DFT results

Pd5Cu2 [C2/c] by DFT (r2SCAN) -> calculated bandgap energy 0.0 eV
Cu3Ti(PO4)4 [Pm] by hybrid DFT (HSE06) -> calculated bandgap energy 1.5 eV